Computed values

* AlB3N4 in Imm2, #44: GFN1-xTB (tight binding) (remark: doubtful: it relaxed to a cell whose proportions differ from the given one's by over 8%) electron band mass 1.39 m₀
* LaLuTa2O8 in C2, +2% biaxial strain in the (001) plane: PBE d_max from O to its first coordination shell 1.944 angstrom, perpendicular strain ε⊥ along the (001) normal -1.792 %
* Sn3TiS8, 2D sheet, lattice fixed to that of ZrSn3S8: WC E_vac − E_VBM 6.6 eV
* PZT 50/50 in I4mm, #107: mBJ calculated electronic band gap 2.9 eV
* GaAlPAs in P3m1: GLLB-SC orientationally averaged effective hole mass (harmonic average) 0.250 m₀
* Ta3NbC2N2 in P3m1: PBE atomic volume 14 Å³ per atom
* Al3NPAs in P3m1, #156: LDA formation energy -0.6 eV atom⁻¹
* GaK2BO4 in F-43m, #216, at 7.5 gigapascals: PET-OMAD-S (machine-learned potential) atomic volume 13 Å³ per atom